Computed values

According to r2SCAN+rVV10 on r2SCAN geometries, one impact of a neutral 25 eV Ar atom on HF-treated α-cristobalite SiO2(101), 4.9 single silanols and 2.5 added HF per nm² (normal incidence, aimed 0.1 Å from the highest Si atom, on a line passing 0.65 Å from an F 0.4 Å above the top and 0.10 Å from an Si 1.1 Å below the top, slab at 0 K, at the moment of greatest force on the projectile) (remark: not checked against measurements; one trajectory, not a mean) has a potential energy referenced to the undisturbed surface and a distant projectile of 8.08 eV.

At the HSE06 on r2SCAN geometries level, one impact of a neutral 50 eV Xe atom on Cl/Si(100)-(2×1) (two Cl per dimer, one on each atom) (normal incidence at 0 K, aimed 0.1 Å off the highest Si, the path missing an Cl 1.9 Å above the top by 0.75 Å and a top-level Si by 0.10 Å, when the force on the projectile is largest) (remark: not checked against measurements; one trajectory, not a mean) shows a potential energy referenced to the undisturbed surface and a distant projectile of 11.47 eV.

According to r2SCAN, one impact of a neutral 5 eV H atom on reconstructed β-Si3N4(0001) surface, free of adsorbates (normal incidence, impact line 1.78 Å from a N atom 0.8 Å below the top and 0.46 Å from a Si atom 1.9 Å below the top, slab at 0 K, at peak force on the projectile) (remark: not checked against measurements; one trajectory, not a mean) has a potential energy referenced to the undisturbed surface and a distant projectile of 4.15 eV.

According to RPBE on r2SCAN geometries, one impact of a neutral 25 eV Ar atom on bare non-crystalline Al2O3 (normal incidence, aimed at a point 0.1 Å from the middle of the widest gap between the top atoms, trajectory passing 0.60 Å from O 1.6 Å below the top and 1.78 Å from Al 1.7 Å below the top, slab at 0 K, at peak force on the projectile) (remark: not checked against measurements; one trajectory, not a mean; a learned potential made the glass) has a potential energy referenced to the undisturbed surface and a distant projectile of 8.97 eV.